Compound & Space group & System & Functional & Remark & Lowest eigenvalue of the saddle-point elastic dipole tensor relative to the orientation-averaged ground state (positive for lattice expansion) [eV] & ΔP$_2$ (ΔP$_1$ ≤ ΔP$_2$ ≤ ΔP$_3$), principal values of the saddle-point elastic dipole minus the orientation-averaged ground-state dipole, positive = expansive [eV] & Largest eigenvalue of ΔP$_{ij}$ = P$_{ij}$(saddle) − ⟨P$_{ij}$(ground state)⟩ averaged over orientations (positive for lattice expansion) [eV] \\
\hline
rutile GeO2 & P42/mnm & Co migration by the interstitial mechanism, path: the lowest for long-range travel along one line, charge +3 & HSE06 hybrid DFT & a change of spin could lower the barrier; a rival form or path lies close; not checked against measurements & -22.7 & 5.7 & 34.6 \\
fluorite CaF$_2$ & - & Ca-vacancy-assisted migration of Ca-site Mg, path: the lowest for long-range travel, charge -2 & DD-r2SCAN & not checked against measurements & -2.5 & 8.5 & 14.9 \\
rhombohedral perovskite LaAlO$_3$ & - & F$_\text{i}$ diffusion, path: the lowest for long-range travel within one plane, charge +1 & DFT (PBEsol) & rough, as the host's stress is far from linear; depends on the cell's size; a rival form or path lies close; not checked against measurements & -7.7 & 5.0 & 6.6 \\
alpha-Al2O3 & R-3c & Hf migration by the interstitial mechanism, path: the lowest for long-range travel along one line, charge +2 & HSE06 hybrid DFT & not checked against measurements & -12.4 & 1.8 & 13.7 \\
HfSiO4 & I41/amd & Pt migration by the interstitial mechanism, path: the lowest for long-range travel along one line, charge 0 & r2SCAN meta-GGA & not checked against measurements & -0.4 & 1.3 & 6.5 \\